Calculated properties

[hybrid DFT (HSE06)] keatite (silicon dioxide): calculated widest gap near the Fermi level = 7.564 eV, calculated gap between filled and empty levels = 7.564 eV; vs experiment: SiO2 (quartz, P3121): band gap = 9.0 eV (approximate)